DFT results

At the r2SCAN ΔSCF on HSE06 geometries level, a Hf atom (bonded to 6 O at 2.10 to 2.20 Å; 2.1 Å from the defect's centre; 3.6 Å into the orthorhombic Hf0.5Zr0.5O2 from the interface) at an O vacancy (charge 0; 4.5 Å into the orthorhombic Hf0.5Zr0.5O2 from the interface) in a stack of orthorhombic Hf0.5Zr0.5O2(100)/amorphous SiO2 stack (remark: atoms' shifts narrowly missed their lab check; one small model of the interface; the alloy is an ordered stand-in; the frozen core made Hf's shifts 21% too large in test molecules) shows a Hf 4f core-level shift relative to the same atom in the defect-free structure of -0.45 eV.

According to B2GP-PLYP-D3(BJ)//ωB97X-D3(BJ), the gas-phase dissociative ionization e⁻ + RhCp(vtms) → Rh(vtms)⁺ (rearranged) + Cp + 2 e⁻ (vtms: vinyltrimethylsilane) (remark: not checked against measurements) has a thermochemical onset at 0 K of 9.92 eV.

According to HSE06, Al-site Si adjacent to O-site C (Si_Al–C_O) in sapphire (Al2O3) (charge +2, spin 1/2, about C1 symmetry, nucleus: O with 4 Al at 1.83 to 1.99 Å, 2.51 Å from the atom with the most spin) has a ¹⁷O hyperfine coupling (A_xx + A_yy + A_zz)/3 of -18.5 MHz, a ¹⁷O dipolar hyperfine coupling T (A∥ = a_iso + 2T) of -9.20 MHz, a C_Q(¹⁷O) of 2.51 MHz, an asymmetry of the EFG tensor of 0.27, a net spin within the atom's Voronoi cell of 0.053 electrons and a s-orbital spin population in the atom's PAW sphere of 0.002 electrons.

According to RPBE, diffusion of the pair of substitutional Al and a vacancy on Si sites along the Σ3 (111)[1-10] symmetric tilt grain boundary in fluorite NiSi2 (remark: not checked against measurements) has an activation energy for migration along [1-10] of 1.35 eV, an activation energy for migration along [11-2] of 1.35 eV, a lowest-direction migration energy relative to bulk of 0.09 eV and a migration barrier in the easiest direction minus the bulk's, plus the segregation energy of 0.97 eV.